Calculated properties

formula  symmetry  case  functional  remark  result
vanadium(III) fluoride  C2/c  -  r2SCAN+U  -  N_c at 300 K 9.6e+20 cm^-3
potassium barium osmium oxide (KBa2Os3O12)  R-3m  -  DFT (r2SCAN)  -  V_zz at the Os nucleus -16.5 ×10²¹ V/m²; quadrupole asymmetry parameter for osmium 0.10; Os NQCC (absolute value) 343 MHz; position of the highest-frequency peak in the osmium NQR spectrum 172 MHz
Rb2NaNiF6  I4/mmm  -  r2SCAN+U shifted to the HSE06 gap  -  calculated absorption threshold measured from the band-gap energy 0.08 eV; photon energy at which the direct absorption coefficient reaches 10 μm⁻¹ 5.23 eV; ideal solar cell efficiency for a 0.5 μm thick absorber with direct absorption only 2.2 %
La2CoGa2 intermetallic  P-1  -  DFT (r2SCAN)  -  convex hull distance ΔE_hull 110 meV atom⁻¹; cohesive energy (E_coh) 4.10 eV/atom; DOS at E_F 0.56 per eV per atom; band-structure Sommerfeld coefficient γ_band 6.55 mJ/(mol K²); density 6.62 g cm⁻³
lithium dysprosium bismuth sulfide (Li3DyBi2S6)  C2/m  -  hybrid DFT (HSE06)  4f levels left out  calculated energy gap including spin-orbit interaction 1.97 eV; calculated spin-orbit-corrected direct band-gap energy 2.32 eV
rubidium iron gold bromide (RbFe2AuBr8)  P-1  -  r2SCAN+U+rVV10  -  electron effective mass at 3° from the normal to the bc plane 12 m0; electron effective mass at 3° from the b axis 18 m0
I41md NbAs(001) on P4/nmm NaMgAs(001)  -  -  r2SCAN+rVV10 with HSE06 band edges  this method failed a lab check: a barrier's change between two metals on one substrate  φ_Bn 1.59 eV; φ_Bp 0.16 eV
spinel CdSe4Yb2  -  -  r2SCAN+rVV10  -  mean Bader effective charge Q_B of Yb 1.77 e; mean Bader effective charge Q_B of Cd 0.88 e; mean Bader effective charge Q_B of Se -1.10 e
Co2TiGe  Fm-3m  -  DFT (r2SCAN)  -  lowest volume plasmon energy E_p 17.83 eV
rubidium mercury manganese bromide (Rb2HgMnBr6)  C2/m  -  r2SCAN+U+rVV10  -  Hg NQCC (absolute value) 124 MHz; position of the highest-frequency peak in the mercury NQR spectrum 62.5 MHz; quadrupole asymmetry parameter for manganese 0.35
AgBaFTe  P4/nmm  fluorine on the tellurium site (FTe)  r2SCAN+rVV10 with HSE06 band edges  further charges may be stable  classical barrier for nonradiative electron capture in the +1 charge state 0.07 eV
Fe3RhIr3 intermetallic  P63/m  -  DFT (r2SCAN)  -  V_zz at the Rh nucleus 0.85 ×10²¹ V/m²; V_zz at the Ir nucleus 1.92 ×10²¹ V/m²; quadrupole asymmetry parameter for iridium 0.53
berlinite (aluminum phosphate)  -  -  DFT (r2SCAN)  -  Al c-axis RMS displacement at 298 K 0.081 Å; root mean square atomic displacement (Al, ⊥ c, 298 K) 0.083 Å; P c-axis RMS displacement at 298 K 0.080 Å; root mean square atomic displacement (P, ⊥ c, 298 K) 0.082 Å; O c-axis RMS displacement at 298 K 0.111 Å; root mean square atomic displacement (O, ⊥ c, 298 K) 0.113 Å
ZnIn2SeS3  P1  -  r2SCAN+rVV10 and r2SCAN  -  m_pol (holes) 0.74 m0
manganese rhodium boride (Mn2Rh6B)  Fm-3m  -  r2SCAN + spin-orbit coupling  -  MAE per unit volume -1.24 MJ/m³; magnetocrystalline anisotropy energy -0.47 meV per magnetic atom
cubic double perovskite strontium aluminum niobate  -  vanadium-on-niobium substitution, defect formation energy minimized over growth conditions  r2SCAN with HSE06 band edges  -  midgap formation energy 0.89 eV
YCo5/GaN (000-1) interface  -  -  DFT (r2SCAN)  -  interface energy 0.89 J m⁻²
Sc2RhAu intermetallic  P4/mmm  -  DFT (r2SCAN)  -  V_zz at the Au nucleus 1.32 ×10²¹ V/m²; quadrupole asymmetry parameter for gold 0.00; Au NQCC (absolute value) 17.5 MHz; position of the highest-frequency peak in the gold NQR spectrum 8.76 MHz
Ge3SeTe2  P-3m1  -  GW (G₀W₀@HSE06)  -  calculated minimum direct energy gap 0.46 eV
zirconium osmium arsenide (ZrOsAs)  P-62m  189Os nuclear gamma resonance (NGR) spectrum  DFT (r2SCAN)  -  osmium nuclear quadrupole coupling e²Qq 1.02 mm/s; V_zz at the Os nucleus 1.44 ×10²¹ V/m²; quadrupole asymmetry parameter for osmium 0.83
Sc4Pt3Cu  R-3m  neutral Sc vacancy, site 6c at 0 0 0.13, Sc-rich  DFT (r2SCAN)  ends as Cu on Sc's site beside a vacancy of Cu  Δμ_tot 0.0 μB
gold gallium selenide (AuGa4Se7)  Pmn21  -  r2SCAN+rVV10  -  V_zz at the Au nucleus 34.7 ×10²¹ V/m²; quadrupole asymmetry parameter for gold 0.67; Au NQCC (absolute value) 459 MHz; position of the highest-frequency peak in the gold NQR spectrum 246 MHz
Ni4IrPt3  C2/m  193Ir Mössbauer spectrum  DFT (r2SCAN)  -  iridium quadrupole splitting Δ 0.93 mm/s; V_zz at the Ir nucleus 6.02 ×10²¹ V/m²; quadrupole asymmetry parameter for iridium 0.16
barium tin niobium oxide (Ba6SnNb4O18)  R-3m  lanthanum-on-barium substitution (LaBa), Wyckoff position 6c at (0, 0, 0.09), growth conditions giving the defect its lowest formation energy  r2SCAN with HSE06 band edges  further charges may be stable  formation energy (charge +1, Fermi level at VBM) -2.91 eV; formation energy (charge 0, Fermi level at VBM) 1.19 eV
scheelite gadolinium tantalate  -  -  r2SCAN + spin-orbit coupling  -  MAE per unit volume 0.058 MJ/m³; magnetocrystalline anisotropy energy 0.028 meV per magnetic atom
calcium nitride  R-3c  -  HSE06 + spin-orbit coupling  -  S (undoped, 900 K) -762 μV/K
zeta′-Au5Sn  -  -  DFT (r2SCAN)  -  Au c-axis RMS displacement at 298 K 0.124 Å; root mean square atomic displacement (Au, ⊥ c, 298 K) 0.135 Å; Sn c-axis RMS displacement at 298 K 0.119 Å; root mean square atomic displacement (Sn, ⊥ c, 298 K) 0.117 Å
hafnium cobalt phosphide (HfCo6P4)  P-6m2  -  r2SCAN + spin-orbit coupling  -  MAE per unit volume -0.083 MJ/m³; magnetocrystalline anisotropy energy -0.011 meV per magnetic atom
Cd5OS4  I-4m2  -  HSE06 + spin-orbit coupling  -  intrinsic conductivity per unit relaxation time (σ/τ) at T = 900 K 0.00016 ×10¹⁸ per Ω m s
Cu3NbSe4 (110)/Ga2AsP (100) [zincblende (110)] interface  -  -  r2SCAN+rVV10  -  separation work 0.75 J m⁻²; interfacial dipole 1.46 eV
TlPbI3  Cmcm  -  HSE06 + spin-orbit coupling  -  carrier concentration n = p in the undoped material at 900 K 3.4e+14 cm^-3
C32H16Cl2N8Sn  P-1  -  r2SCAN+rVV10 shifted to the HSE06 gap  -  589 nm absorption coefficient due to k-conserving transitions 0.00 per μm; ideal solar cell efficiency for a 0.5 μm thick absorber with direct absorption only 21.7 %